Simulation summary

[r2SCAN + defect scattering theory] Ir (Fm-3m), B interstitial (Bᵢ) (remark: spin-orbit coupling would change it): dρ_0/dc (c → 0) = 1.81 μΩ cm per at.%
[r2SCAN ΔSCF on r2SCAN+rVV10 geometries] (111) facet of MgO, hydroxylated to 13.1 bridging OH per nm², surface O atom (bonded to H and 3 Mg, and to Al of the adsorbate; donating an H bond to O; 0.3 Å above the adsorbate-free surface's top heavy atom) beside intact adsorbed AlMe3, coverage 1.09 × 10¹⁴ cm⁻² (remark: its lab check passed, but had no case like this): O 1s binding energy (referenced to the vacuum level of the adsorbate-free surface, calibrated to one measured line) = 534.81 eV, O 1s BE shift from the substrate signal = 2.58 eV, O 1s core-level shift excluding final-state screening, relative to the same line of the substrate = 2.17 eV, relaxation contribution to the O 1s chemical shift with respect to the substrate peak = 0.41 eV
[RPBE//rev-vdW-DF2] CH₃N(CH₂)CH₃ + O → CH₃N(CH₂)CH₂ + OH reaction with all species adsorbed on Mo(110) (remark: not checked against measurements): reaction energy for separately adsorbed reactants and products = 0.77 eV
[binary-encounter-Bethe (BEB) theory on Hartree-Fock orbitals with an ωB97M-V threshold] gaseous PMe2(NEt2), name: (diethylamino)dimethylphosphine (remark: not checked against measurements): total ionization cross section at an incident electron energy of 8 eV = 0.00890 Å², total ionization cross section at an incident electron energy of 10 eV = 0.665 Å², total ionization cross section at an incident electron energy of 12 eV = 1.45 Å², total ionization cross section at an incident electron energy of 15 eV = 3.14 Å², total ionization cross section at an incident electron energy of 20 eV = 7.95 Å², total ionization cross section at an incident electron energy of 30 eV = 15.1 Å²
[PBE0-D3(BJ)//ωB97X-D3(BJ)] gas-phase reaction Hf(CH3)2Cp2 + Si(OH)(OSiH3)3 → Hf(OSi(OSiH3)3)(CH3)Cp2 + CH4, second reactant: a molecular model of a lone silanol; surface modeled: silica (remark: not checked against measurements): enthalpy of reaction at 298 K = -206.9 kJ/mol
[optB88-vdW//rev-vdW-DF2] atomic Cl adsorbed on Si-terminated ZrSi2(021) (axes c < a < b) (remark: the same calculation in rev-vdW-DF2 missed its lab check): binding energy to the surface (negative if bound) = -3.90 eV, formation energy referenced to gas-phase HCl and H₂ = -1.70 eV
[LAK on r2SCAN geometries] amorphous InGaZnO4, O atom (bonded to 4 Zn; 3.21 Å from the defect) at an O vacancy (charge +2; the missing O was bonded to 2 Ga and 1 Zn; nearest metals Ga at 1.6 Å, Zn at 1.9 Å, Zn at 2.5 Å, Ga at 2.8 Å and Zn at 3.1 Å) (remark: such values missed their lab check; a learned potential made the glass; includes a lasting rearrangement of the glass): ¹⁷O QCC (C_Q) = -1.58 MHz
[ωB97X-D3(BJ)] gaseous YCl2(OiPr), name: dichloro(isopropoxo)yttrium: energy of zero-point vibrations = 2.733 eV
[GGA-PBEsol] BaAl2Si2 (Pnma), r2SCAN structure, axes b < a < c: Sharvin conductance per unit area through the (111) plane = 0.0898 ×10¹⁵ S/m²
[B3LYP-D4/C-PCM] first transition state in the aqueous cleavage of the Si-N bond of Si(NH2)(OH)2-NHSiH3 (a cluster model of silicon nitride) by F⁻, 3 further explicit waters, etchant at 1 mol/L, associative path; at this point: Si-F forms: d(Si–N) for the bond to the leaving group = 1.721 angstrom, imaginary-mode frequency ν_i (magnitude) = 120 cm-1, forming Si–F bond distance = 2.358 angstrom, attack angle relative to the bond to the leaving group = 78 deg
[r2SCAN+rVV10] uncovered amorphous Al₂O₃ surface, ligand transfer O* + NbF5 → O-NbF4* + F*, which hands F to a top Al atom (originally bonded to 3 O), surface unit cell of 1.11 nm² (remark: one patch of a glass that a learned potential made): ΔZPE‡ (separated reactants → TS) = 0.03 eV, ZPE correction to the reaction energy (separated reactants → product) = 0.04 eV
[PBEsol ΔSCF on r2SCAN geometries] W(001)/Hf₀.₅Zr₀.₅O₂ (orthorhombic)/W(001) + 6.0 O/nm², W atom (bonded to 2 O at 2.00 to 2.29 Å and 7 W at 2.65 to 3.10 Å; in the electrode's outer plane that the polarization points towards) in a stack (remark: atoms' shifts narrowly missed their lab check; one small model of the interface; the stack has a lower, rebuilt form): W 4f7/2 BE (vs. E_F, calibrated to one measured line) = 31.17 eV, W 4f core-level shift (CLS) with respect to the mean line inside the electrode = 0.12 eV, initial-state shift ΔE_B of the W 4f level relative to its mean in the interior of the electrode = 0.23 eV, W 4f ΔBE (screening contribution, vs. electrode-interior average) = -0.11 eV
[RPBE//rev-vdW-DF2] C₂H₅* on Al-terminated γ-TiAl(110), 1.37 nm² surface supercell (remark: not checked against measurements; the surface itself rearranges): adsorbate formation energy averaged over the layer, 2.2 nm⁻², with chemical potentials set by CH₄(g) and H₂(g) = 1.84 eV, adsorbate formation energy averaged over the layer, 2.9 nm⁻², with chemical potentials set by CH₄(g) and H₂(g) = 1.79 eV, adsorbate formation energy averaged over the layer, 3.7 nm⁻², with chemical potentials set by CH₄(g) and H₂(g) = 1.78 eV, adsorbate formation energy averaged over the layer, 4.4 nm⁻², with chemical potentials set by CH₄(g) and H₂(g) = 1.80 eV, adsorbate formation energy averaged over the layer, 5.1 nm⁻², with chemical potentials set by CH₄(g) and H₂(g) = 1.86 eV, adsorbate formation energy averaged over the layer, 5.8 nm⁻², with chemical potentials set by CH₄(g) and H₂(g) = 1.95 eV
[ωB97M-V/SMD//B3LYP-D4] Si–Br bond-breaking reaction in water between HF and the Si(SiH₃)₃–Br cluster model of halogen-etched Si, 1 further explicit water, etchant at 1 mol/L, associative path (remark: this method missed its lab check; no saddle was found, so a constrained structure stands in for it): TS2 electronic energy (Si-Br bond breaks, vs. free reactants) = 32.5 kJ/mol
[RPBE//rev-vdW-DF2] the reaction CH3CHNCH3* → CH3CNCH3* + H* on Cu(111) (remark: not checked against measurements): reaction energy for separately adsorbed reactants and products = 0.54 eV
[RPBE//rev-vdW-DF2] Cl atom transfer from adsorbed Al(CH₃)₂Cl to the Al-terminated Al₃Ti(110) surface, leaving Al(CH₃)₂* (remark: only an estimate, as no saddle converged; the top lies below the separated reactants or products): transition-state energy relative to the gas-phase reactant = -0.25 eV
[RPBE-D3//r2SCAN+rVV10] AsEt3 adsorbed on α-cristobalite SiO2(101) with 4.9 single silanols per nm², molecular adsorbate, areal density 0.61 nm⁻² (remark: the same calculation in r2SCAN+rVV10 missed its lab check): ΔE_ads (negative means binding) = -0.65 eV
[rev-vdW-DF2 on r2SCAN+rVV10 geometries] glassy Al₂SiO₅, reaction Al-O + H2O → Al-OH + H-O of one molecule with one Al-O bond, for a single typical 1.87 Å bond, target Al 5-fold coordinated by O, leaving O 4-fold by Al at 84°, 123° and 138° to the bond (remark: not checked against measurements; a learned potential made the glass; other bonds change too; the search is unsure in glasses with a metal): energy of the pre-reaction complex relative to the gas-phase molecule and the bare glass = -0.26 eV
[CCSD(T)//ωB97X-D3(BJ)] gas-phase dissociative electron attachment e⁻ + AlMe2(OH2) → AlMe2⁻ + H2O (remark: not checked against measurements): thermodynamic energy threshold E_thr at 0 K = -0.46 eV
[r²SCAN] amorphous InGaZnO_x (In/Ga/Zn molar ratio 1/2/1), O atom (bonded to 3 Ga; 2.58 Å from the defect) at an O vacancy holding two H (charge +2; as one H on metal and a hydroxyl; the missing O was bonded to 2 In, 1 Ga and 1 Zn; nearest metals Zn at 2.0 Å, Ga at 2.1 Å, In at 2.5 Å, In at 2.9 Å and Ga at 3.2 Å) (remark: not checked against measurements; a learned potential made the glass; without the cell's charged background, about 0.2 eV higher per unit of positive charge; with the core hole its sign may differ): initial-state chemical shift of the O 1s binding energy from its mean in the defect-free film = 0.22 eV, initial-state oxygen 1s core-electron binding energy minus that of the same atom without the defect = 0.14 eV
[transition-state theory on optB88-vdW//r2SCAN+rVV10 (no better than guessing on published processes)] bare W(110) versus bare amorphous Al2O3, initial uptake of tetrakis(dimethylamido)hafnium after the inhibitor (dimethylamino)trimethylsilane (100 Pa; a full layer wherever it stays), gas-phase precursor at a pressure of 10 Pa (remark: r2SCAN+rVV10 missed its lab check on sticking probabilities; first steps on ideal surfaces, not a film's selectivity; one patch of a glass that a learned potential made; the limits are for a further step that takes 1 s or no time; this approach missed its lab check on selectivity; uptake on W(110) may be too high; uptake on bare Al2O3 may be too high): lower limit of log10 of the uptake rate on W(110) over that on bare Al2O3 (150 °C) = -11.0, lower limit of log10 of the uptake rate on W(110) over that on bare Al2O3 (250 °C) = -3.7, lower limit of log10 of the uptake rate on W(110) over that on bare Al2O3 (350 °C) = -3.4, upper limit of log10 of the uptake rate on W(110) over that on bare Al2O3 (150 °C) = -2.2, upper limit of log10 of the uptake rate on W(110) over that on bare Al2O3 (250 °C) = 0.3, upper limit of log10 of the uptake rate on W(110) over that on bare Al2O3 (350 °C) = 2.0
[rev-vdW-DF2] Hf(NEt2)4 adsorbed on TiN(111), with a full layer of O in the places of the next N, molecular adsorbate, areal density 0.68 nm⁻² (remark: an idealized termination; a bond of the surface opens): shortest bond from adsorbate N to surface Ti = 2.05 angstrom
[r2SCAN+rVV10] wurtzite-type AlN with zinc substituted on 16.7% and silicon on 16.7% of the cation sites, (0001) film, +3% epitaxial strain, one Al₃₂Zn₈Si₈N₄₈ SQS supercell: mean Al charge state from Bader partitioning, positive for electron loss = 2.50 e, mean Zn charge state from Bader partitioning, positive for electron loss = 1.11 e, mean Si charge state from Bader partitioning, positive for electron loss = 3.13 e, mean N charge state from Bader partitioning, positive for electron loss = -2.37 e
[B3LYP-D4/C-PCM with no outer waters] aqueous species TeO₂F₂(OH)₂²⁻, octahedral, S = 0: bond length d(Te-F) = 2.041 angstrom, shortest bond length from Te to oxo = 1.857 Å, longest bond length from Te to oxo = 1.866 Å, Te–OH distance = 2.014 angstrom